Calculated properties

Formula & Symmetry & Method & Remark & Calculated band gap [eV] \\
\hline
monoclinic Cd(NH₃)₂Cl₂ & #12 & HSE06 hybrid DFT & - & 5.1 \\
MgV2Mo6S16 & Pnnm & r2SCAN meta-GGA & - & 0.9 \\
cubic ErCl₂ & #216 & HSE06 hybrid DFT & 4f levels left out & 0.0 \\
AlIrCl6 & C2 & HSE06 hybrid DFT & - & 3.8 \\